Within r²SCAN, eta2-AlCu (space group C2/m) is found to have an a-axis lattice constant of 11.97 Å, a b lattice parameter of 4.068 Å, a c-axis length of 6.825 Å, a crystallographic density Dx of 5.498 g/cm^3, an average nearest-neighbor distance of 2.447 Å and a conventional unit-cell parameter β of 124.7 degrees. In experiments on AlCu (C2/m), the density is 5.31 g/cm³ (η).
Within PBEsol+U, V₂MnBaK₂O₈ (space group P3̄m1, No. 164) (-2% biaxial strain parallel to (112̄0)) is found to have a maximum atom-resolved spin moment of 4.547 μB.
Mn₄V₂GeSi (space group P4/mmm, No. 123) was studied in RPA@r²SCAN (remark: doubtful: it includes the strain energy of another functional's geometry), where its E_form equals -0.2 eV atom⁻¹.
Within r²SCAN, La₂Cs₂SSe₃ (space group P3m1, No. 156) is found to have a Debye temperature from elastic wave velocities of 202.8 K.
Te2Se (space group P63mc) (+1.5% uniaxial strain along [0001]) was studied in TASK, where its electron band mass equals 0.17 m0.
C₈H₉NTe (space group P1̄, No. 2) was studied in DFT-LDA, where its calculated band-gap energy equals 1.6 eV.
Within rev-vdW-DF2, BiS₂ (space group C2/m, No. 12) (remark: doubtful) is found to have a hole effective mass (harmonic mean over directions) of 0.368 m0.
Within HISS, Co₂Ta (space group Fd3̄m, No. 227) (at 3 GPa) is found to have a magnetization M of 0.7 μB per atom.
Within GGA-PBEsol, Nb₃GeO₆ (space group P6₃22, No. 182) (-0.8% biaxial strain parallel to (0001)) is found to have a cell volume per atom of 13 Å³ per atom.
TaV2Rh3Ni6 (space group C2/m) was studied in HISS, where its DOS near EF (about ±0.4 eV) equals 0.369 states/eV per atom.
Within r²SCAN+D3(BJ), TeAsI (space group P3m1, No. 156) is found to have a bulk modulus B0 of 25 GPa.
Within MS1, Ti4PbSiC2 (space group P-6m2) is found to have an E_form of -0.7 eV atom⁻¹.